First-principles data

| formula | system | functional | remark | harmonic vibrational frequency [cm⁻¹] |
|---|---|---|---|---|
| α-cristobalite SiO2(101) with 4.9 single silanols per nm² | band of the bend of CH bonded to two C (mixed with the motion of the slab's own bonds; the 8th highest in wavenumber of 8 such; one mode per cell) at the reacting site after the step O-H* + SiPh(OMe)3 → O-SiPh(OMe)2* + MeOH, 1.6 nm² cell | rev-vdW-DF2 | such values missed their lab check in r2SCAN+rVV10; the product may have lower forms; less sure, as it couples to atoms that were held | 690 |